DFT results

Calculations on cesium phosphate (Cs3PO4) [#62] with r2SCAN + SOC yield a spin splitting of the valence band of 0.00 meV, a spin-splitting coefficient α_VB of 0.00 eV Å, a conduction-band spin splitting of 0.00 meV and a conduction-band spin-splitting constant α of 0.00 eV Å.
Calculations on tungsten dioxydiiodide (WO2I2) [#123] with r2SCAN+rVV10 yield a density of states at the Fermi level with spin-orbit coupling of 0.20 per eV per atom.
With r2SCAN shifted to the HSE06 gap, we obtain for Ag1 Li3 Np2 S6 [#12] a refractive index (589 nm, 29° from c) of 2.63, a n_b(589 nm) of 2.66 and a refractive index at 589 nm in a direction 14° from the a axis of 2.76.
With r2SCAN+rVV10, we obtain for Ba1 Cu1 Se3 Y1 [#63] a centroid of the occupied Se 4p PDOS (E_VBM = 0) of -2.73 eV.
Calculations on Ba6 Pd1 Rh1 [#12] with r2SCAN+rVV10 yield an occupation n_5p per Ba atom of 6.0, a Ba 5p-band center vs. E_F (occupied states) of -14.20 eV, an occupation n_4d per Rh atom of 9.1, a Rh 4d-band center vs. E_F (occupied states) of -1.86 eV, an occupation n_4d per Pd atom of 9.7 and a Pd 4d-band center vs. E_F (occupied states) of -2.90 eV.
With DFT-r2SCAN, we obtain for As1 Hf1 Mn1 [#62] a ρλ along the worst axis of 22.0 ×10⁻¹⁶ Ω m².
With DFT-r2SCAN, we obtain for Ca1 Ga2 Mg2 [#12] an unscreened Drude ħω_p of 4.73 eV, an unscreened plasma energy (minimum over polarisation directions) of 4.59 eV, a lowest plasmon energy ħω_pl of 12.04 eV, a solar absorptance of an opaque sample of 41 %, a fraction of daylight transmitted by a 10-nm-thick film of 18 % and a width of the hyperbolic frequency range of 0.00 eV.
With DFT-r2SCAN, we obtain for N8 Na4 Np1 U3 [#166] a site-resolved magnetic moment (Np) of 2.57 Bohr magnetons.
Calculations on Br1 Cs1 Te2 Th1 [#11] with r2SCAN+rVV10 yield a closest Th–Br contact distance of 2.82 Å, a closest Th–Te contact distance of 3.07 Å and a closest Cs–Br contact distance of 3.55 Å.
Calculations on BaGe7N10 [Pc] with r2SCAN + SOC yield a spin splitting of the valence band of 0.00 meV and a conduction-band spin splitting of 0.00 meV.
With DFT-r2SCAN, we obtain for Sc4GeSeS2 [P2/m] a bulk modulus B_0 of 91 GPa.
With r2SCAN+U shifted to the HSE06 gap, we obtain for Fe2 O9 Sr3 Te1 [#164] a long-wavelength refractive index of 2.04, an ε_∞ of 4.17, a refractive index at a wavelength of 589 nm of 2.11, a Δn (long-wavelength limit) of 0.015, a birefringence at 589 nm of 0.020 and a ν_d of 22.
With DFT-r2SCAN, we obtain for Co1 Ti2 V3 [#166] a CIELAB lightness of 82, an a* (CIELAB colour) of 2, a b* coordinate in CIELAB colour space of 5 and a chroma C* of 5.
Calculations on B10 Ir1 La2 [#55] with DFT-r2SCAN yield a mean Bader basin volume V_Bader of La of 18.8 Å³, a mean Bader basin volume V_Bader of Ir of 17.7 Å³ and a mean Bader basin volume V_Bader of B of 8.6 Å³.
With DFT-r2SCAN, we obtain for Sn4As3P [P4/mmm] a real relative permittivity (n² − k²) at 633 nm of -8.8 and an imaginary dielectric function ε_2(633 nm) of 54.
Calculations on Cd1 Gd1 Rb1 S3 [#63] with r2SCAN+rVV10 yield a net magnetic moment μ of 0.00 μB/atom.
Calculations on Ag5 Cl8 Li1 [#82] with DFT-r2SCAN yield a mean Bader basin volume V_Bader of Li of 3.9 Å³, a mean Bader basin volume V_Bader of Ag of 18.2 Å³ and a mean Bader basin volume V_Bader of Cl of 26.8 Å³.
Calculations on N8 Na4 Np3 Sc1 [#12] with DFT-r2SCAN yield a magnetisation μ_0M of 0.10 T and a P(E_F) of 100 %.
With DFT-r2SCAN, we obtain for Pd9 Te1 Ti2 [#123] a closest Ti–Pd contact distance of 2.69 Å, a NN Pd–Pd separation of 2.73 Å and a closest Pd–Te contact distance of 2.78 Å.
With DFT-r2SCAN, we obtain for Ge1 Hf3 N1 [#63] a reflectivity at 450 nm of 43 %, a reflectivity at 550 nm of 47 %, a reflectivity at 633 nm of 49 % and a reflectivity at 650 nm of 50 %.
With r2SCAN+U, we obtain for Fe2 O12 Se4 Sr1 [#10] a modulus of rigidity of 31.6 GPa, an elastic modulus of 79.3 GPa, a Poisson ratio (ν) of 0.25, a density of 4.26 g/cc, a bulk modulus (K) of 50.5 GPa and a universal anisotropic index of 1.2.
With r2SCAN+rVV10, we obtain for C13H8AgF3N2O3S2 [#2] an occupation n_2p per F atom of 5.1 and a centroid of the occupied F 2p PDOS (E_VBM = 0) of -6.67 eV.
With DFT-r2SCAN, we obtain for Al1 Ni2 Pt1 [#119] a small-sphere absorption in water over the 400–700 nm range of 16 μm²/μm³ and a small-sphere absorption in water over the 700–1350 nm range of 4.3 μm²/μm³.
With DFT-r2SCAN, we obtain for O3 Rb3 Zn1 [#12] a calculated energy gap E_g in the insulating spin channel of 3.01 eV.
With r2SCAN+U, we obtain for Sr3YCr2O8 [P1] a ΔE_hull of 15 meV atom⁻¹ and a density of 5.40 g/cc.
Calculations on HfTi4Bi4 [I4/m] with DFT-r2SCAN yield a ρλ along the worst axis of 69.9 ×10⁻¹⁶ Ω m² and a spin polarisation of the current of -29 %.
Calculations on Pd5 Si2 Sr1 [#71] with DFT-r2SCAN yield a C11 of 160 GPa, a C12 of 89.8 GPa, a C13 of 83.8 GPa, a C22 of 226 GPa, a C23 of 86.6 GPa and a C33 of 149 GPa.
Calculations on Mg5 Rh1 Y1 [#63] with DFT-r2SCAN yield an interband ε_2 at 0.5 eV of 116, an interband ε_2 at 0.75 eV of 77, an interband ε_2 at 1 eV of 49, an interband ε_2 at 1.25 eV of 35, an interband ε_2 at 1.5 eV of 23 and an interband ε_2 at 2 eV of 15.
With r2SCAN+rVV10 shifted to the HSE06 gap, we obtain for C12H10Cl2N2S2 [P21/c] a long-wavelength refractive index of 1.87, an ε_∞ of 3.51, a refractive index at a wavelength of 589 nm of 1.96, a Δn (long-wavelength limit) of 0.284, a birefringence at 589 nm of 0.362 and a ν_d of 13.
With DFT-HSE06, we obtain for Br1 N2 Ra2 [#15] a calculated energy gap of 0.00 eV.
Calculations on Cl6 Cs1 Na1 Os1 [#5] with DFT-HSE06 yield a calculated energy gap of 1.67 eV.
With r2SCAN+rVV10, we obtain for As4 K6 Ta1 [#186] a net magnetic moment μ of 0.09 μB/atom.